Computed values

Task: estimate the r2SCAN result for NaPdF3 (space group P21/m).
Answer: distance to the next valence band 0.69 eV

Q: What does r2SCAN give for hexagonal CaY2Zn6 (space group #191)?
A: The plasma frequency is 4.16 eV, the rms Fermi velocity is 4.78 ×10⁵ m/s, the resistivity times mean free path is 15.0 ×10⁻¹⁶ Ω m², the lowest plasma frequency is 3.09 eV, the highest plasma frequency is 5.73 eV and the resistivity times mean free path along best axis is 8.63 ×10⁻¹⁶ Ω m².

Task: estimate the r2SCAN+U+rVV10 result for triclinic TlMgFe2Cl8 (space group #2).
Answer: net moment 0.8 μB per atom

Task: estimate the r2SCAN result for orthorhombic Mn9Fe4Ga11 (space group #65).
Answer: plasma frequency 1.81 eV, rms Fermi velocity 1.80 ×10⁵ m/s, resistivity times mean free path 30.2 ×10⁻¹⁶ Ω m², lowest plasma frequency 1.55 eV, highest plasma frequency 1.98 eV and resistivity times mean free path along best axis 24.2 ×10⁻¹⁶ Ω m²